CsPbSnCl5 in Fmmm by DFT-PBE (remark: doubtful) → electron band mass 0.60 m₀
AsNbO4 in Cmcm by DFT-PBE (remark: doubtful) → electron band mass 0.55 m₀
Al6P4AsSb in Cm by DFT-PBE (remark: doubtful) → electron band mass 0.34 m₀
KMgScN2 in P-4m2 by PBE+rVV10L → electron band mass 0.39 m₀